Computed values

Calculations on Cr2 V2 W3 [R-3m] with r2SCAN meta-GGA yield a states at the Fermi level of 0.41 per eV per atom. Calculations on Au2 Cu13 [P-1] with r2SCAN meta-GGA yield a states at the Fermi level of 0.28 per eV per atom. With r2SCAN meta-GGA, we obtain for Y2Pt12Si7 [P-3] a states at the Fermi level of 0.23 per eV per atom. With r2SCAN+rVV10, we obtain for As3 Ba3 Ti1 [Cmce] a states at the Fermi level of 0.37 per eV per atom. With r2SCAN meta-GGA, we obtain for La13 Sc3 [Amm2] a states at the Fermi level of 1.36 per eV per atom. With r2SCAN meta-GGA, we obtain for FeNi9Ge2 [P4/mmm] a states at the Fermi level of 0.44 per eV per atom. With r2SCAN meta-GGA, we obtain for Hf1 In1 Rh1 [Cmcm] a states at the Fermi level of 0.30 per eV per atom. Calculations on La1 Pd9 Sr2 [P63/mmc] with r2SCAN meta-GGA yield a states at the Fermi level of 0.53 per eV per atom.